With r2SCAN+rVV10, we obtain for silicon-doped HfO₂ in the polar Pca2_1 phase, Si on 6.25% of cation sites ((001) film at -3% biaxial strain, one quasi-random Hf30Si2O64 cell) an effective coordination number of Si of 4.7, a mean bond length of Si of 1.742 Å, an effective coordination number of Hf of 6.7, a mean bond length of Hf of 2.106 Å, an effective coordination number of O of 3.1 and a mean bond length of O of 2.061 Å.
Calculations on the point defect Hᵢ in monoclinic ZrO₂ (charge +1, C1 symmetry) with HSE06 at r2SCAN's lattice yield a bond length H-O (at the defect) of 0.974 Å and a distance H···O (to the nearest acceptor that the defect's H faces) of 1.946 Å.
Calculations on the point defect Pt_{Ga} in beta-Ga₂O₃ in C2/m (octahedral Ga site, charge +1) with r²SCAN yield a distance from Pt to O (the 4 nearest O) of 2.01 Å, a stretching force constant between Pt and O (the 4 nearest O) of 13.5 eV/Å², a distance from Pt to O (the 5th to 6th nearest O) of 2.04 Å and a stretching force constant between Pt and O (the 5th to 6th nearest O) of 10.9 eV/Å².
With rev-vdW-DF2//r2SCAN+rVV10, we obtain for 4H-SiC(0001), with one H on each top Si atom, after adsorbing 3.1 HCl per nm² (0.98 nm² cell) (remark: a rebuilt layer, which a real surface needn't reach; on the hexagonally stacked one of this polytype's two terraces; r2SCAN+rVV10 missed its lab check on level shifts) a shift of the vacuum level from the unmodified surface (against the potential deep in the slab) of 0.37 eV.
Calculations on C₆H₆-covered Al-terminated Al₃Ti(110) (1.4 nm² cell) with rev-vdW-DF2 (remark: the surface itself rearranges; at best metastable in rev-vdW-DF2; a forced packing, past saturation) yield a work function (4.3 per nm²) of 4.43 eV and a mean Bader charge per adsorbate (4.3 per nm²) of -1.31 e.
Calculations on an O atom (bonded to 4 In; 3.93 Å from the defect) at interstitial H (charge -1; as a hydroxyl; nearest metals In at 2.6 Å, In at 2.7 Å, In at 2.7 Å, In at 3.2 Å and In at 3.2 Å) in non-crystalline In₂O₃ with r²SCAN (remark: not checked against measurements; a learned potential made the glass; it may ionize in a larger cell; metals trap two of the electrons, and in HSE06 such forms are almost never as stable as charge +1; includes a lasting rearrangement of the glass; without the cell's charged background, about 0.2 eV higher per unit of positive charge; with the core hole its sign may differ) yield an initial-state O 1s binding-energy shift (relative to its element's mean in the defect-free film) of 0.96 eV and an initial-state O 1s binding-energy shift (relative to the same atom without the defect) of 0.18 eV.
Calculations on a Ga atom (bonded to 4 O at 1.79 to 1.90 Å) in amorphous InGaZnO4 (defect-free, quenched sample 8) with HSE06 on r2SCAN geometries (remark: such values missed their lab check; a learned potential made the glass) yield a quadrupole coupling C_Q of ⁷¹Ga of 19.8 MHz.
With r²SCAN, we obtain for Hᵢ–Al_{Hf} in monoclinic HfO₂ in P2₁/c (charge 0) (remark: such values missed their lab check) an initial-state O 1s binding-energy shift from the perfect crystal (one atom 1.3 Å from the defect's centre) of 1.25 eV, an initial-state O 1s binding-energy shift from the perfect crystal (one atom 1.6 Å from the defect's centre) of -0.16 eV, an initial-state O 1s binding-energy shift from the perfect crystal (one atom 2.3 Å from the defect's centre, the lower in value of 2 sorts there) of -0.27 eV, an initial-state O 1s binding-energy shift from the perfect crystal (one atom 2.3 Å from the defect's centre, the higher in value of 2 sorts there) of -0.20 eV, an initial-state O 1s binding-energy shift from the perfect crystal (one atom 2.7 Å from the defect's centre) of -0.26 eV and an initial-state O 1s binding-energy shift from the perfect crystal (one atom 2.8 Å from the defect's centre) of -0.67 eV.